1. α-cristobalite SiO2(101) surface with 4.9 single silanol groups per nm², band of the O-H stretch of hydrogen-bonded OH bonded to Si (mixed with the O-H stretch of hydrogen-bonded OH bonded to Ge; the lower in wavenumber of 2 such; one mode per cell) at the reacting site before the step Ge-O-H* + HfCl4 → Ge-O-HfCl3* + HCl (earlier: GeCl4 binds at O-H and loses Cl as HCl, then H2O replaces the grafted group's Cl with OH, releasing HCl (three times)), lateral cell size 1.6 nm²: r2SCAN+rVV10 (remark: not checked against measurements) infrared intensity (per cell, field normal to the surface) 98 km/mol
2. silicon (001) (clean, 2x1 reconstruction), band of the antisymmetric Ge-H stretch of GeH3 bonded to Si (one mode per cell) at the reacting site after the step GeH4(g) → GeH3* + H* (at the two atoms of one dimer (bare Si and bare Sn)), lateral cell size 2.4 nm²: DFT-PBEsol (remark: not checked against measurements; the product may have lower forms) infrared intensity (per cell, field normal to the surface) 0.0 km/mol
3. bare Mo(110), band of the symmetric C-H stretch of CH3 bonded to O (one mode per cell) at the reacting site before the step OMe* + H* → MeOH (earlier: MeOH dissociates at a bond to H), 1.1 nm² cell: rev-vdW-DF2 (remark: not checked against measurements) infrared intensity (per cell, field normal to the surface) 18 km/mol
4. amorphous Si3N4 surface terminated with 4.3 NH2 and 4.3 NH groups per nm², band of the rock of NH2 bonded to Si (4 modes per cell) at the reacting site after the step N-H* + SiMe3(NMe2) → N-SiMe3* + HNMe2, lateral cell size 1.2 nm²: DFT-PBEsol (remark: not checked against measurements; one small patch, and a learned potential made the glass; the product may have lower forms) infrared intensity (per cell, field normal to the surface) 1.8 km/mol